RPBE//rev-vdW-DF2 gives NH$_3$(a) → NH$_2$(a) + H(a) on Ru(10$\bar{1}$5) precovered with 2.2 trimethylenemethane/nm² (1.35 nm² cell, tmm: trimethylenemethane) (remark: the layer rearranges into a lower form than its reference; the layer has a lower arrangement that the search missed; counts from the reactant's rearranged layer; the top may be too high, as its layer is in a higher form than the reactant's; the search may have missed a lower arrangement of the layer) a forward activation barrier from the adsorbed reactant of 0.63 eV.
RPBE//rev-vdW-DF2 gives the reaction N2H4* → 2 NH2* on Rh(111) precovered with 1.9 (Cp) per nm² (1.57 nm² cell) a forward activation barrier from the adsorbed reactant of 0.63 eV and an E$_a$,rev (from separately adsorbed products) of 1.72 eV.
r²SCAN+rVV10//rev-vdW-DF2 gives the reaction Mo((CH$_3$)$_3$CN)2(N(CH$_3$)$_2$)2* → Mo((CH$_3$)$_3$CN)2(N(CH$_3$)$_2$)* + N(CH$_3$)$_2$* on Mo(110) precovered with 5.7 CH$_3$ per nm² (1.75 nm² surface supercell) (remark: the same calculation in rev-vdW-DF2 missed its lab check on clean surfaces' barriers; the saddle has no imaginary mode on a rigid slab; getting through the layer probably has a higher barrier) a forward activation barrier from the adsorbed reactant of 0.21 eV and a TS energy vs. gas-phase reactant of -0.78 eV.
optB88-vdW//rev-vdW-DF2 gives the reaction Ni(acac)* → Ni(CH3C(O)CHC(CH2)O)* + H* on Al-terminated Ni2Al3(10-11) (acac: acetylacetonate) (remark: the same calculation in rev-vdW-DF2 missed its lab check; the barrier may be too low, as DFT didn't follow the whole path) a forward activation barrier from the adsorbed reactant of 0.35 eV.
optB88-vdW//rev-vdW-DF2 gives the reaction Ir(EtCp)(chd)* → Ir(EtCp)* + chd* on Ir(211) precovered with 7.7 NH per nm² (1.82 nm² cell, chd: 1,3-cyclohexadiene) (remark: the same calculation in rev-vdW-DF2 missed its lab check on clean surfaces' barriers; an adsorbate's ring lies on the surface, and has nearly left its metal; the barrier may be too high, as the path starts above the reactants' lowest state) a forward activation barrier from the adsorbed reactant of 1.06 eV.
r²SCAN+rVV10//rev-vdW-DF2 gives Al(iPr-amd)Cl₂* → AlCl₂* + iPr-amd* over Al-terminated NiAl(100) (iPr-amd: N,N'-diisopropylacetamidinate) (remark: the same calculation in rev-vdW-DF2 missed its lab check; the barrier may be far too high, as the path may not begin at the reactant's lowest pose) a forward activation barrier from the adsorbed reactant of 0.67 eV and a TS energy vs. gas-phase reactant of -2.19 eV.
RPBE//rev-vdW-DF2 gives cleavage of a bond to I in SiI$_2$N(C(CH$_3$)(NCH$_3$))(CH$_3$)* forming SiIN(C(CH$_3$)(NCH$_3$))(CH$_3$)* and I* on CoSi$_2$(110) terminated by a mixed Co/Si layer a forward activation barrier from the adsorbed reactant of 0.36 eV.
rev-vdW-DF2 gives AlCl$_2$(ads) → AlCl(ads) + Cl(ads) on RuAl(110) with mixed Al/Ru termination (remark: this method missed its lab check) a forward activation barrier from the adsorbed reactant of 0.11 eV.
rev-vdW-DF2 gives the reaction Ti(CH3CH(CH3)O)3(CH3C(CH3)O)* → Ti(CH3CH(CH3)O)3* + CH3C(CH3)O* on Si/Ti-terminated Ti5Si3(0001) (remark: this method missed its lab check; the program warned about an electronic state) a forward activation barrier from the adsorbed reactant of 0.25 eV.
r²SCAN+rVV10//rev-vdW-DF2 predicts that the reaction Hf(CH3O)(MeCp)2(CH3)(NH)* → Hf(CH3O)(MeCp)2(NH)* + CH3* on Hf/N-terminated HfN(100) (remark: the same calculation in rev-vdW-DF2 missed its lab check) has a forward activation barrier from the adsorbed reactant of 0.40 eV.
rev-vdW-DF2 predicts that CCCHC(CF$_2$)O* → CCCHC(CF)O* + F* on Al/Cu-terminated θ-CuAl$_2$(101) (remark: this method missed its lab check) has a forward activation barrier from the adsorbed reactant of 0.48 eV.
r²SCAN+rVV10//rev-vdW-DF2 gives the surface reaction SiH$_3$N(CH$_3$)$_2$(ads) → SiH$_2$N(CH$_3$)$_2$(ads) + H(ads) on Co/Si-terminated CoSi(100) initially covered with CO at 3.4 per nm² (1.17 nm² surface supercell) (remark: the same calculation in rev-vdW-DF2 missed its lab check on clean surfaces' barriers; an adsorbed state may be short-lived; it may split as it lands; the slab's lower magnetic state isn't used) a forward activation barrier from the adsorbed reactant of 0.14 eV.